the reaction HCOOH* → HCOO* + H* on Mo(110) precovered with 4.5 N(CH3)2 per nm², 1.12 nm² cell / optB88-vdW//rev-vdW-DF2 (remark: the same calculation in rev-vdW-DF2 missed its lab check on clean surfaces' barriers; the barrier may be too high, as the path starts above the reactants' lowest state; the layer rearranges into a higher form than its reference, and a lower one may exist; any barrier to entering the layer is left out) / transition-state energy referenced to the vapor-phase reactant -0.64 eV
CH2CCH2* → CH2CCH* + H* on Co(0001) / optB88-vdW//rev-vdW-DF2 (remark: the same calculation in rev-vdW-DF2 missed its lab check; the saddle is mainly another motion than the bond's breaking) / transition-state energy referenced to the vapor-phase reactant -1.34 eV
dissociation of adsorbed Rh(CH2CHCH2)3 into adsorbed Rh(CH2CHCH2)2(CH2CHCH) and H on NH-precovered Rh(211) (7.9 NH per nm²), 1.78 nm² cell / optB88-vdW//rev-vdW-DF2 (remark: the same calculation in rev-vdW-DF2 missed its lab check on clean surfaces' barriers; the layer rearranges into a higher form than its reference, and a lower one may exist; the barrier may be too low, as DFT didn't follow the whole path) / transition-state energy referenced to the vapor-phase reactant -0.58 eV
reaction Ru(CH2CHCHCH2)(PhEt)* → Ru(PhEt)* + CH2CHCHCH2* on Ru(0001) precovered with 7.5 NH per nm², 1.59 nm² cell, PhEt: ethylbenzene / r2SCAN+rVV10//rev-vdW-DF2 (remark: the same calculation in rev-vdW-DF2 missed its lab check on clean surfaces' barriers; the layer has a lower arrangement that the search missed; the barrier may be far too high, as the path may not begin at the reactant's lowest pose; a lower path may have been missed; only an estimate, as no saddle converged) / transition-state energy referenced to the vapor-phase reactant -0.04 eV
dissociation of adsorbed Si2H6 into adsorbed SiH3SiH2 and H on the F-covered, Si-terminated NbSi2(10-12) surface (16.3 F nm⁻²), 1.53 nm² cell / r2SCAN+rVV10//rev-vdW-DF2 (remark: the same calculation in rev-vdW-DF2 missed its lab check on clean surfaces' barriers; the layer has a lower arrangement that the search missed; the surface itself rearranges; the layer rearranges into a higher form than its reference, and a lower one may exist; may include a further rebuilding of the surface) / transition-state energy referenced to the vapor-phase reactant 1.35 eV
dissociation of adsorbed Co(CH2CHCH2)(CO)3 into adsorbed Co(CH2CHCH2)(CO)2 and CO on Si-terminated CoSi2(111) with 6.1 preadsorbed Co atoms per nm², 1.49 nm² cell / optB88-vdW//rev-vdW-DF2 (remark: the same calculation in rev-vdW-DF2 missed its lab check on clean surfaces' barriers; the barrier may be far too high, as the path may not begin at the reactant's lowest pose) / transition-state energy referenced to the vapor-phase reactant -2.19 eV
Br elimination from adsorbed TaBr5 to adsorbed TaBr4 on Al-terminated Al3Ta(110) already carrying 7.2 Br/nm², 1.4 nm² cell / optB88-vdW//rev-vdW-DF2 (remark: the same calculation in rev-vdW-DF2 missed its lab check on clean surfaces' barriers; the layer has a lower arrangement that the search missed; the surface itself rearranges; the layer rearranges into a higher form than its reference, and a lower one may exist; may include a further rebuilding of the surface; only an estimate, as no saddle converged) / transition-state energy referenced to the vapor-phase reactant 0.37 eV
the reaction N2H4* → 2 NH2* on Ir(111) precovered with 7.8 CO per nm², 1.03 nm² cell / rev-vdW-DF2 (remark: this method missed its lab check on clean surfaces' barriers; the layer rearranges into a higher form than its reference, and a lower one may exist; any barrier to entering the layer is left out; the saddle is mainly another motion than the bond's breaking) / transition-state energy referenced to the vapor-phase reactant -0.78 eV
the reaction N2O* → N2* + O* on Pt(111) / RPBE//rev-vdW-DF2 / transition-state energy referenced to the vapor-phase reactant 1.03 eV
loss of C2H5 from Al(C2H5)3* to give Al(C2H5)2* + C2H5* on Al-terminated θ-CuAl2(001) already covered by 6.2 C2H5 per nm², 1.46 nm² cell / r2SCAN+rVV10//rev-vdW-DF2 (remark: the same calculation in rev-vdW-DF2 missed its lab check on clean surfaces' barriers; the layer has a lower arrangement that the search missed; the surface itself rearranges; the layer rearranges into a higher form than its reference, and a lower one may exist) / transition-state energy referenced to the vapor-phase reactant 1.10 eV
the reaction SiHCl3* → SiCl3* + H* on Si-terminated TaSi2(10-12) precovered with 7.9 CH3O per nm², 1.53 nm² cell / r2SCAN+rVV10//rev-vdW-DF2 (remark: the same calculation in rev-vdW-DF2 missed its lab check on clean surfaces' barriers; the layer has a lower arrangement that the search missed; the surface itself rearranges; counts from the reactant's rearranged layer; the search may have missed a lower arrangement of the layer; may include a further rebuilding of the surface; the barrier may be too low, as DFT didn't follow the whole path) / transition-state energy referenced to the vapor-phase reactant 0.18 eV
dissociation of adsorbed SiCl4 into adsorbed SiCl3 and Cl on the I-covered, Si-terminated Mo3Si(110) surface (5.9 I nm⁻²), 1.35 nm² cell / RPBE//rev-vdW-DF2 (remark: the layer rearranges into a higher form than its reference, and a lower one may exist; DFT didn't follow the whole path) / transition-state energy referenced to the vapor-phase reactant 4.23 eV
reaction CoCp(CO)2* → CoCp(CO)* + CO* on Co/Si-terminated CoSi(100) precovered with 14.1 Si per nm², 1.56 nm² cell / RPBE//rev-vdW-DF2 (remark: the surface itself rearranges; only an estimate, as no saddle converged) / transition-state energy referenced to the vapor-phase reactant 0.56 eV / ETS(covered) − ETS(clean), both relative to the gas phase 0.82 eV
reaction Ni(iPr-amd)2* → Ni(iPr-amd)* + iPr-amd* on Al/Ni-terminated NiAl(110) precovered with 8.5 H per nm², 1.64 nm² cell, iPr-amd: N,N'-diisopropylacetamidinate / RPBE//rev-vdW-DF2 (remark: the barrier may be far too high, as the path may not begin at the reactant's lowest pose; the surface itself rearranges; any barrier to entering the layer is left out; DFT didn't follow the whole path) / transition-state energy referenced to the vapor-phase reactant 2.01 eV
reaction Si3H8* → SiH3SiHSiH3* + H* on Si-terminated tetragonal MoSi2(112) precovered with 3.6 (Cp) per nm², 1.65 nm² cell / RPBE//rev-vdW-DF2 (remark: the barrier may be too high, as the path starts above the reactants' lowest state; the layer rearranges into a higher form than its reference, and a lower one may exist; the search may have missed a lower arrangement of the layer) / transition-state energy referenced to the vapor-phase reactant 2.63 eV
reaction TiCpCl3* → TiCl3* + (Cp)* on Si-terminated C54-TiSi2(111) precovered with 17.6 Ti per nm², 1.36 nm² cell / optB88-vdW//rev-vdW-DF2 (remark: the same calculation in rev-vdW-DF2 missed its lab check on clean surfaces' barriers; DFT didn't follow the whole path) / transition-state energy referenced to the vapor-phase reactant -3.92 eV